{"formula": "Li4Ca3Si2N6", "sg": "C2/m", "xc": "DFT-r2SCAN", "crystallographic density D_x [g/cm^3]": 2.87, "energy above the convex hull of competing phases [meV atom⁻¹]": -28, "atomisation energy per atom [eV atom⁻¹]": 4.53}
{"formula": "CoV2F9", "sg": "P-3m1, no. 164", "xc": "DFT-r2SCAN", "crystallographic density D_x [g/cm^3]": 3.24, "energy above the convex hull of competing phases [meV atom⁻¹]": 25, "atomisation energy per atom [eV atom⁻¹]": 4.78, "Fermi-level density of states [per eV per atom]": 0.31}
{"formula": "Pd4AuBi", "sg": "C2/m", "xc": "DFT-r2SCAN", "crystallographic density D_x [g/cm^3]": 13.61, "energy above the convex hull of competing phases [meV atom⁻¹]": 27, "atomisation energy per atom [eV atom⁻¹]": 3.86, "Fermi-level density of states [per eV per atom]": 0.44}
{"formula": "K3YF6 (potassium hexafluoroyttrate)", "sg": "P21/c, no. 14", "xc": "r2SCAN+rVV10", "crystallographic density D_x [g/cm^3]": 2.94, "energy above the convex hull of competing phases [meV atom⁻¹]": 34, "atomisation energy per atom [eV atom⁻¹]": 4.84}
{"formula": "monoclinic aluminum niobate", "xc": "DFT-r2SCAN", "crystallographic density D_x [g/cm^3]": 4.33, "energy above the convex hull of competing phases [meV atom⁻¹]": -27, "atomisation energy per atom [eV atom⁻¹]": 6.66}
{"formula": "LuFeB4", "sg": "Pbam, no. 55", "xc": "DFT-r2SCAN", "crystallographic density D_x [g/cm^3]": 8.31, "energy above the convex hull of competing phases [meV atom⁻¹]": -51, "atomisation energy per atom [eV atom⁻¹]": 6.25, "Fermi-level density of states [per eV per atom]": 0.19}
{"formula": "TiGeSi", "sg": "Cmcm, no. 63", "xc": "DFT-r2SCAN", "crystallographic density D_x [g/cm^3]": 5.42, "energy above the convex hull of competing phases [meV atom⁻¹]": 83, "atomisation energy per atom [eV atom⁻¹]": 4.86, "Fermi-level density of states [per eV per atom]": 0.28}
{"formula": "MnCoAl2", "sg": "I4/mmm, no. 139", "xc": "DFT-r2SCAN", "crystallographic density D_x [g/cm^3]": 5.56, "energy above the convex hull of competing phases [meV atom⁻¹]": 80, "atomisation energy per atom [eV atom⁻¹]": 4.14, "Fermi-level density of states [per eV per atom]": 0.40}
{"formula": "Li3MnSbO6", "sg": "C2, no. 5", "xc": "r2SCAN+U", "crystallographic density D_x [g/cm^3]": 4.51, "energy above the convex hull of competing phases [meV atom⁻¹]": 40}
{"formula": "Zr4N3", "sg": "C2/m, no. 12", "xc": "DFT-r2SCAN", "crystallographic density D_x [g/cm^3]": 6.97, "energy above the convex hull of competing phases [meV atom⁻¹]": 1, "atomisation energy per atom [eV atom⁻¹]": 7.01, "Fermi-level density of states [per eV per atom]": 0.36}
{"formula": "AgZnInTe3", "sg": "C222", "xc": "DFT-r2SCAN", "crystallographic density D_x [g/cm^3]": 5.78, "energy above the convex hull of competing phases [meV atom⁻¹]": 15, "atomisation energy per atom [eV atom⁻¹]": 2.68}
{"formula": "Th2Al2C3", "sg": "Pnnm", "xc": "DFT-r2SCAN", "crystallographic density D_x [g/cm^3]": 8.32, "energy above the convex hull of competing phases [meV atom⁻¹]": -42, "atomisation energy per atom [eV atom⁻¹]": 6.44, "Fermi-level density of states [per eV per atom]": 0.06}
{"formula": "Ba(N3)Cl", "sg": "P21/m, no. 11", "xc": "DFT-r2SCAN", "crystallographic density D_x [g/cm^3]": 3.67, "energy above the convex hull of competing phases [meV atom⁻¹]": 20, "atomisation energy per atom [eV atom⁻¹]": 4.62}
{"formula": "Fe2TiO4", "sg": "C2/c", "measured": "Fe2TiO4 (ulvöspinel, Fd-3m): density 4.78 g/cm³ (specific gravity of mineral)", "xc": "r2SCAN+U", "crystallographic density D_x [g/cm^3]": 4.74, "energy above the convex hull of competing phases [meV atom⁻¹]": 20}
{"formula": "LuNi2Ge3", "sg": "I4/mmm, no. 139", "xc": "DFT-r2SCAN", "crystallographic density D_x [g/cm^3]": 8.87, "energy above the convex hull of competing phases [meV atom⁻¹]": 4, "atomisation energy per atom [eV atom⁻¹]": 4.75, "Fermi-level density of states [per eV per atom]": 0.45}
{"formula": "chalcopyrite NaPN2", "sg": "I-42d, no. 122", "xc": "DFT-r2SCAN", "crystallographic density D_x [g/cm^3]": 3.17, "energy above the convex hull of competing phases [meV atom⁻¹]": -210, "atomisation energy per atom [eV atom⁻¹]": 4.31}
{"formula": "B20 chromium monogermanide", "sg": "P213, no. 198", "xc": "DFT-PBEsol", "crystallographic density D_x [g/cm^3]": 7.97, "energy above the convex hull of competing phases [meV atom⁻¹]": 65, "Fermi-level density of states [per eV per atom]": 0.97}
{"formula": "Ag2HgSiSe4", "sg": "I-42m", "xc": "DFT-r2SCAN", "crystallographic density D_x [g/cm^3]": 6.10, "energy above the convex hull of competing phases [meV atom⁻¹]": 16, "atomisation energy per atom [eV atom⁻¹]": 2.94}
{"formula": "K2MnS2", "sg": "Ibam, no. 72", "xc": "DFT-r2SCAN", "crystallographic density D_x [g/cm^3]": 2.46, "energy above the convex hull of competing phases [meV atom⁻¹]": -41, "atomisation energy per atom [eV atom⁻¹]": 3.52}
{"formula": "In24Sn5", "sg": "I4/m, no. 87", "xc": "DFT-r2SCAN", "crystallographic density D_x [g/cm^3]": 7.14, "atomisation energy per atom [eV atom⁻¹]": 2.50, "Fermi-level density of states [per eV per atom]": 0.46}
{"formula": "HfPdGa2", "sg": "Cmcm, no. 63", "xc": "DFT-r2SCAN", "crystallographic density D_x [g/cm^3]": 10.72, "energy above the convex hull of competing phases [meV atom⁻¹]": 16, "atomisation energy per atom [eV atom⁻¹]": 4.68, "Fermi-level density of states [per eV per atom]": 0.42}
{"formula": "ScCu2Al", "sg": "Fm-3m, no. 225", "xc": "DFT-r2SCAN", "crystallographic density D_x [g/cm^3]": 5.66, "energy above the convex hull of competing phases [meV atom⁻¹]": -17, "atomisation energy per atom [eV atom⁻¹]": 4.29, "Fermi-level density of states [per eV per atom]": 0.37}
{"formula": "inverse trirutile Cr2WO6", "sg": "P42/mnm", "measured": "density 6680 kg/m³, or 6.68 g/cm³", "xc": "r2SCAN+U+rVV10", "crystallographic density D_x [g/cm^3]": 6.86, "energy above the convex hull of competing phases [meV atom⁻¹]": -28}
{"formula": "FeGa3 (iron trigallide)", "sg": "P42/mnm, no. 136", "xc": "DFT-r2SCAN", "crystallographic density D_x [g/cm^3]": 7.08, "energy above the convex hull of competing phases [meV atom⁻¹]": -18, "atomisation energy per atom [eV atom⁻¹]": 3.40}